DFT results

We ran r2SCAN+D3(BJ) on a substitutional Sb impurity at the W site (Sb_W) (next to 3 S and 3 Se) in trigonal W2SSe3 [P3m1, No. 156] (site fraction 1/8) and found that its substitution energy is 4.7 eV.